We ran DFT (PBEsol) on alpha-LiH$_{2}$N (under biaxial strain of -4.5% in the (110) plane) and found that its energy relative to the unstrained cell is 6.517 meV/atom and its mean in-plane stress, positive in tension is -3.186 GPa.